DFT results

compound  space group  functional  remark  formation energy [eV per atom]
Mn2IrCo2PdGa2  P-4m2  DFT-PBEsol  -  -0.27
HfZr2O6  P-3m1  MACE-MPA-0 (machine-learned potential)  -  -3.52
PdSn  P21/m  DFT-r2SCAN  -  -0.42
Ni7Pb  P-6m2  BLYP  doubtful: it includes the strain energy of another functional's geometry  0.30
Er2CF2  P-3m1  SevenNet-0 (machine-learned potential)  doubtful: it relaxed to a cell whose proportions differ from the given one's by over 8%  -2.48
CuAgSn6  R-3  PET-OMat-S (machine-learned potential)  -  0.07
In8B2AsPSb8  C222  DFT-r2SCAN  -  0.00
CrFe2Ni9  P4/mmm  DFT (LDA)  -  -0.04